Compound	System	Method	Remark	¹⁷O quadrupolar coupling constant C_Q [MHz]
amorphous InGaZnO4 of low density (5.53 g/cm³)	O atom (bonded to 3 In and 1 Ga; to 4 In without the defect; 3.84 Å from the defect) at an O vacancy holding one H (charge -1; as H on metal; the missing O was bonded to 4 In; nearest metals In at 1.9 Å, In at 2.0 Å, In at 2.5 Å, In at 2.7 Å and Ga at 3.6 Å)	LAK on r²SCAN geometries	such values missed their lab check; a learned potential made the glass; metals trap two of the electrons, and in HSE06 such forms are almost never as stable as charge +1; includes a lasting rearrangement of the glass	2.15